Computed values

A neutral native Mn interstitial in NaMnBi in No. 129 (24-atom simulation cell) was studied in mBEEF (remark: doubtful: the moment doesn't fit the electron count, so bands are partly filled on this k-mesh), where its total magnetization of the cell equals 4.227 Bohr magnetons and its max. atomic spin moment m_s equals 4.079 Bohr magnetons.
A Br substitutional on O in cristobalite-type germanium(IV) oxide in No. 92 (1 out of 16) was studied in DFT-PBEsol, where its total magnetization of the cell equals 1 Bohr magnetons and its max. atomic spin moment m_s equals 0.148 Bohr magnetons.